Simulation summary

Compound	Symmetry	Case	Theory	Remark	Result
Zr3TiAs4	P3m1	-	r²SCAN	-	lattice parameter a 3.787 angstrom; c-axis length 12.68 angstrom; crystallographic density D_x 6.551 g/cc; average nearest-neighbor distance ⟨d_NN⟩ 2.658 angstrom; distance from arsenic to the closest atom in its first coordination shell 2.550 angstrom; maximum distance from As to its first-shell neighbors 2.789 angstrom
TiHfZrTaSe8	Cm	at 1 GPa	rev-vdW-DF2	-	cell volume per atom 22.6 Å³ per atom
Pd2Te	P63/mmc	-	MS0	-	N(E) within ~0.2 eV of E_F 0.561 states/eV per atom
SnY4S7	P-3m1	at 1.5 GPa	r²SCAN+rVV10	-	dilatation ΔV/V -3.618 %
V5Te2	I4/mmm	on the lattice of V5Se2	vdW-DF3-opt1	-	N(E) within ~0.2 eV of E_F 0.893 states/eV per atom
AgAl6Sn	P4/mmm	-	PET-MAD-S 1.6 (machine-learned potential)	-	E_f 0.10 eV per atom
ZnNi5	Cmmm	+3% uniaxial strain along [100]	HSE	-	total magnetic moment per atom 0.57 μB per atom
Mg3MnN2O	P4/mmm	-	CHGNet 0.3.0 (machine-learned potential)	-	cell volume per atom 11.2 Å³ per atom
ZrSnSe2S2	P-4	at 1.5 GPa	r²SCAN	-	m_e* 0.61 m0
C16H4Br4N4	P-1	+3.6% biaxial strain in the (100) plane	HSE06+D3	-	computed direct gap E_g,dir 2.432 eV; directional harmonic mean hole mass ⟨1/m_h*⟩⁻¹ 2.069 m0; strain-induced change in total energy 1.742 meV/atom; mean in-plane stress σ_∥ (positive = tensile) 0.516 GPa
Sc6Mn3AlGa2C3	C2/m	-2.4% uniaxial strain along [100]	r²SCAN	-	maximum distance from C to its first-shell neighbors 1.836 angstrom; average strain perpendicular to the loading direction 0.710 %
HfZr2S3Se3	Cm	-	r²SCAN+D3(BJ)	-	distance from zirconium to the closest atom in its first coordination shell 2.559 angstrom; maximum distance from Zr to its first-shell neighbors 2.692 angstrom
BaAuLiGe2	I-4m2	-	TM	-	E_f -0.52 eV per atom
SrO6Br2	C2/c	on the lattice of BaO6Br2	HSE	doubtful	directional harmonic mean hole mass ⟨1/m_h*⟩⁻¹ 3.958 m0
GeSeTe	I2_12_12_1	-	r²SCAN	-	cell volume per atom 32.2 Å³ per atom
In7P2As4Sb	R3m	-	HSE	-	computed band gap 0.00 eV